Computed values

* tantalum niobium nitride TaNbN [#11], (010) surface, 9.3 Å thick film: r²SCAN mean density of states in a window of roughly ±0.2 eV centred on EF 0.528 states/eV per atom
* hafnium iron germanide HfFeGe [#139], (001) surface, 19.7 Å thick film: LDA mean density of states in a window of roughly ±0.2 eV centred on EF 0.749 states/eV per atom, spin polarization near the Fermi level -0.53 %, max. atomic spin moment ms 1.860 μB
* Ti4Fe5Ga intermetallic [#123], (110) surface, 4.1 Å thick film: r²SCAN (remark: doubtful) mean density of states in a window of roughly ±0.2 eV centred on EF 0.835 states/eV per atom, spin polarization near the Fermi level -37.65 %, max. atomic spin moment ms 2.489 μB
* titanium indium nitride Ti6In2N [#164], (10-10) surface, 20.4 Å thick film: GGA-PBEsol mean density of states in a window of roughly ±0.2 eV centred on EF 1.325 states/eV per atom
* Pt4Ni5 intermetallic [#139]: HSEsol (remark: doubtful: the cells may be in different spin or electronic states, so their differences needn't come from the stated change) mean density of states in a window of roughly ±0.2 eV centred on EF 0.432 states/eV per atom, spin polarization near the Fermi level -51.66 %, max. atomic spin moment ms 1.172 μB
* KOsOBr4 [C2/m]: LDA mean density of states in a window of roughly ±0.2 eV centred on EF 0.971 states/eV per atom, spin polarization near the Fermi level -8.45 %, max. atomic spin moment ms 0.168 μB
* europium cadmium antimonide EuCd2Sb2 [#164]: PBEsol+SOC mean density of states in a window of roughly ±0.2 eV centred on EF 0.783 states/eV per atom, max. atomic spin moment ms 6.569 μB, largest orbital moment magnitude on any atom 0.209 μB
* NbIr intermetallic, (001) thin film, about 10 Å thick, with tantalum in place of the outermost niobium: rMS-RPBEl mean density of states in a window of roughly ±0.2 eV centred on EF 0.747 states/eV per atom
* Ni3Au2In2 [R-3m], (0001) surface, 6.7 Å film: rMS-RPBEl (remark: doubtful) mean density of states in a window of roughly ±0.2 eV centred on EF 0.568 states/eV per atom
* Y3As2Bi [#164]: r²SCAN mean density of states in a window of roughly ±0.2 eV centred on EF 0.158 states/eV per atom
* WCo4Al intermetallic [#164], (10-10) surface, 4.0 Å thick film: r²SCAN mean density of states in a window of roughly ±0.2 eV centred on EF 0.829 states/eV per atom, spin polarization near the Fermi level -30.89 %, max. atomic spin moment ms 2.038 μB
* yttrium palladium sulfide Y7Pd2S2 [#44], (010) surface, 7.4 Å thick film: r²SCAN+SOC mean density of states in a window of roughly ±0.2 eV centred on EF 1.163 states/eV per atom
* Mg3Ir2PdIn3, (10-10) film, about 13 Å thick (on the ordered crystal's own axes), with Ga for the outermost In: SOGGA mean density of states in a window of roughly ±0.2 eV centred on EF 0.397 states/eV per atom
* Y3PdIn2Al3 intermetallic [#189], (10-10) surface, 6.2 Å thick film: HSE mean density of states in a window of roughly ±0.2 eV centred on EF 0.707 states/eV per atom
* Ni2AgIn2, (0001) film, about 10 Å thick (on the ordered crystal's own axes), with Pd for the outermost In: LDA mean density of states in a window of roughly ±0.2 eV centred on EF 0.574 states/eV per atom
* TiV2Ru intermetallic [#216], (110) surface, 4.2 Å thick film: HSE mean density of states in a window of roughly ±0.2 eV centred on EF 0.637 states/eV per atom
* magnesium diboride, (10-11) thin film, about 11 Å thick, with aluminum in place of the outermost magnesium: LDA mean density of states in a window of roughly ±0.2 eV centred on EF 0.248 states/eV per atom
* Y2CoZn intermetallic [#123], (110) surface, 7.2 Å thick film: GGA-PBEsol (remark: doubtful) mean density of states in a window of roughly ±0.2 eV centred on EF 0.980 states/eV per atom
* NiAu2In, (100) film, about 8 Å thick ({110} on the underlying tetragonal axes), with Ag for the outermost In: HSEsol (remark: doubtful) mean density of states in a window of roughly ±0.2 eV centred on EF 0.368 states/eV per atom
* SrRh2Ga2 intermetallic [#139], (100) surface, 8.6 Å thick film: LDA mean density of states in a window of roughly ±0.2 eV centred on EF 0.455 states/eV per atom
* La3GeS2 [P-3m1]: r²SCAN-L mean density of states in a window of roughly ±0.2 eV centred on EF 0.425 states/eV per atom
* SrMgCu2Zn2 [P-3m1]: r²SCAN mean density of states in a window of roughly ±0.2 eV centred on EF 0.428 states/eV per atom
* AuGa intermetallic [#62], (110) surface, 4.7 Å thick film: LDA mean density of states in a window of roughly ±0.2 eV centred on EF 0.383 states/eV per atom
* scandium bismuth oxide Sc4Bi2O [#139], (100) surface, 10.7 Å thick film: GGA-PBEsol mean density of states in a window of roughly ±0.2 eV centred on EF 1.019 states/eV per atom
* Ta3Nb3Pt2 intermetallic [#155], (10-10) surface, 6.3 Å thick film: r²SCAN mean density of states in a window of roughly ±0.2 eV centred on EF 0.993 states/eV per atom
* Y3Cu2 intermetallic [#65]: HSE mean density of states in a window of roughly ±0.2 eV centred on EF 0.675 states/eV per atom
* niobium chromium aluminum carbide Nb3CrAl2C2 [#156]: HSE mean density of states in a window of roughly ±0.2 eV centred on EF 0.297 states/eV per atom
* Au3GaSn intermetallic [#11], (001) surface, 8.6 Å thick film: AM05 mean density of states in a window of roughly ±0.2 eV centred on EF 0.403 states/eV per atom
* vanadium molybdenum antimonide V3Mo3Sb2 [#155], (10-10) surface, 10.1 Å thick film: v2-sregTM mean density of states in a window of roughly ±0.2 eV centred on EF 0.843 states/eV per atom
* Rh2NiGe [Fm-3m], (110) surface, 4.2 Å film: r²SCAN mean density of states in a window of roughly ±0.2 eV centred on EF 0.719 states/eV per atom, max. atomic spin moment ms 1.179 μB
* vanadium carbide V3C [#62], (010) surface, 6.5 Å thick film: r²SCAN+rVV10 mean density of states in a window of roughly ±0.2 eV centred on EF 0.753 states/eV per atom
* SrMgPd [Pnma], (100) surface, 15.0 Å film: r²SCAN (remark: doubtful) mean density of states in a window of roughly ±0.2 eV centred on EF 0.476 states/eV per atom